Computed values

- MgPd<sub>5</sub>Te (No. 123), neutral Pd<sub>Te</sub>, supercell size: 28 atoms: DFT-r2SCAN density of electronic states g(E) within roughly 0.4 eV on either side of the Fermi level 0.593 states/eV per atom
- discandium carbide (Sc<sub>2</sub>C) (No. 164), B<sub>C</sub>, 1/9 substitution: HSE12 density of electronic states g(E) within roughly 0.4 eV on either side of the Fermi level 0.448 states/eV per atom
- Mn<sub>3</sub>Co(100) (No. 139), 8.7 Å slab: DFT-PBEsol (remark: doubtful) magnetic moment per atom 0.33 μB per atom
- Zr<sub>3</sub>TiSe<sub>2</sub>Te<sub>6</sub> (No. 10), ultrathin sheet, number of layers: 2: DFT (LDA) density of electronic states g(E) within roughly 0.2 eV on either side of the Fermi level 0.299 states/eV per atom
- CaPtAl(10-10) (No. 189), 17.8 Å slab: DFT-r2SCAN avg. NN distance r<sub>NN</sub> 2.713 angstrom, distance between the top and bottom atomic planes of the slab 17.04 angstrom, shortest interatomic distance d<sub>min</sub> 2.507 angstrom
- lithium zinc orthophosphate (LiZnPO<sub>4</sub>) (No. 82), Ge<sub>P</sub>, 1/5 substitution: DFT-r2SCAN a-axis lattice constant 4.710 angstrom, lattice parameter c 7.601 angstrom, average distance from the dopant site to its 4 nearest neighbors 1.752 angstrom, lattice volume change on a per-atom basis 2.381 %
- MgHg2Zn2S5 (R3m), neutral S vacancy (site 1 of 5), 30-atom cell: r²SCAN0 calculated largest eigenvalue gap in the neighborhood of the Fermi level 2.031 eV, calculated E<sub>LUMO</sub> − E<sub>HOMO</sub> 2.031 eV
- AgAu<sub>3</sub>Al<sub>4</sub>O<sub>8</sub> (No. 44): DFT-PBEsol formation energy per atom -2.01 eV/atom
- In<sub>6</sub>As<sub>5</sub>Sb (No. 5), Fe<sub>In</sub> (next to 4 As), 1/24 substitution: DFT-PBEsol a-axis lattice constant 6.132 angstrom, lattice parameter b 18.39 angstrom, lattice parameter c 6.141 angstrom, average distance from the dopant site to its 4 nearest neighbors 2.402 angstrom, lattice volume change on a per-atom basis -1.283 %
- Li<sub>3</sub>PTe<sub>4</sub> (No. 31): DFT-PBEsol crystallographic density D<sub>x</sub> 4.101 g cm⁻³, avg. NN distance r<sub>NN</sub> 2.555 angstrom, a-axis lattice constant 8.799 angstrom, lattice parameter b 7.228 angstrom, lattice parameter c 7.159 angstrom, nearest-neighbor distance averaged over Te atoms 2.470 angstrom
- barium orthothiosilicate (Ba<sub>2</sub>SiS<sub>4</sub>) (No. 11), neutral V<sub>Ba</sub> (11-fold site), supercell size: 28 atoms: AM05 (remark: doubtful: the moment doesn't fit the electron count, so bands are partly filled on this k-mesh) net spin magnetic moment per cell 1.335 μ_B, maximum atom-resolved spin moment 0.182 μ_B
- TiPt<sub>9</sub>Pd<sub>2</sub> (No. 123), Ni<sub>Pd</sub>, 1/4 substitution: DFT-r2SCAN a-axis lattice constant 3.913 angstrom, lattice parameter c 11.75 angstrom, average distance from the dopant site to its 12 nearest neighbors 2.758 angstrom, lattice volume change on a per-atom basis -0.886 %
- TaAsO5, (100) film, about 10 Å thick (on the ordered crystal's own axes), with S for the outermost O: sX-LDA calculated minimum direct band gap 1.918 eV
- Ti<sub>2</sub>VFe(110) (No. 123), 6.2 Å slab: DFT-PBEsol (remark: doubtful) magnetic moment per atom 0.16 μB per atom
- Hf<sub>3</sub>Zr<sub>4</sub>TaN<sub>8</sub> (No. 166): r²SCAN+rVV10 density of electronic states g(E) within roughly 0.4 eV on either side of the Fermi level 0.314 states/eV per atom
- Ge<sub>4</sub>Si<sub>7</sub>C (No. 146), neutral V<sub>Si</sub> (site 3 of 5), 24-atom cell, μ<sub>i</sub> = μ<sub>i</sub>(pure element): DFT (LDA) (remark: doubtful: it includes the strain energy of another functional's geometry) defect formation energy 2.45 eV
- Ni<sub>7</sub>As<sub>2</sub>Te(100) (No. 139), 7.6 Å slab: DFT (LDA) (remark: doubtful: it includes the strain energy of another functional's geometry) γ<sub>surf</sub> 1.09 J m⁻²
- V8W (I4/mmm), (100) surface, 8.9 Å film: r²SCAN+SOC γ<sub>surf</sub> 2.73 J m⁻²
- YLuO<sub>3</sub>(0001) (No. 148), 9.9 Å slab: DFT-PBEsol conduction band minimum below the vacuum level 1.17 eV
- C<sub>6</sub>NH<sub>6</sub>Br<sub>3</sub> (No. 11), neutral V<sub>H</sub> (site 3 of 5), supercell size: 32 atoms: HSE06@PBE calculated largest eigenvalue gap in the neighborhood of the Fermi level 2.830 eV, calculated E<sub>LUMO</sub> − E<sub>HOMO</sub> 2.830 eV, net spin magnetic moment per cell 1 μ_B, maximum atom-resolved spin moment 0.303 μ_B
- Rh<sub>3</sub>PtGa<sub>2</sub> (No. 10), neutral V<sub>Rh</sub> (12-fold site), supercell size: 24 atoms: DFT-HSE06 density of electronic states g(E) within roughly 0.4 eV on either side of the Fermi level 0.513 states/eV per atom
- Pt<sub>5</sub>AlSn (No. 123), neutral Sn<sub>Pt</sub> (11-fold site), 28-atom cell, μ<sub>i</sub> = μ<sub>i</sub>(pure element): TM (remark: doubtful: it includes the strain energy of another functional's geometry) defect formation energy -0.33 eV
- In<sub>7</sub>GaSe<sub>6</sub>S<sub>2</sub> (No. 6), P<sub>S</sub> (site 2 of 2), 1/4 substitution: PET-OMat-S+D3(BJ) (machine-learned potential) substitution energy E<sub>sub</sub> 1.74 eV
- KCd2F5 (Immm), Br substituting for F (3-fold site), 1 in 20: DFT-PBEsol calculated largest eigenvalue gap in the neighborhood of the Fermi level 2.730 eV, calculated E<sub>LUMO</sub> − E<sub>HOMO</sub> 2.730 eV
- orthorhombic MnNiGe (No. 62), neutral V<sub>Mn</sub>, supercell size: 24 atoms: DFT-r2SCAN average outward breathing displacement of the defect's nearest neighbours -0.019 angstrom, maximum change in position of a host atom 0.162 angstrom
- Rh2O3(II)-type aluminium oxide, Au<sub>Al</sub>, 1/16 substitution: DFT-HSE06 a-axis lattice constant 7.065 angstrom, lattice parameter b 4.845 angstrom, lattice parameter c 4.984 angstrom, average distance from the dopant site to its 6 nearest neighbors 2.128 angstrom, lattice volume change on a per-atom basis 3.104 %
- Cs<sub>4</sub>Cl<sub>3</sub>Br (No. 139): DFT-PBEsol frequency of the lowest Γ-point optical mode (negative values denote imaginary frequencies) 27.33 1/cm
- MgPtO3 (R3c): BEEF-vdW electron band mass 1.87 m0
- Ta<sub>5</sub>W<sub>3</sub>(110) (No. 123), 4.6 Å slab: SevenNet-l3i5 (machine-learned potential) γ<sub>surf</sub> 2.33 J m⁻²
- MgMoN2 (P63/mmc): B3LYP calculated largest eigenvalue gap in the neighborhood of the Fermi level 1.708 eV, calculated E<sub>LUMO</sub> − E<sub>HOMO</sub> 1.708 eV
- NbWSi<sub>3</sub>C<sub>5</sub> (No. 156), neutral V<sub>Si</sub> (site 3 of 3), supercell size: 40 atoms: HSEsol density of electronic states g(E) within roughly 0.4 eV on either side of the Fermi level 0.250 states/eV per atom
- Mo<sub>2</sub>ReSSe<sub>5</sub> (No. 8), ultrathin sheet, number of layers: 2: HSE06+D3(BJ) density of electronic states g(E) within roughly 0.2 eV on either side of the Fermi level 0.432 states/eV per atom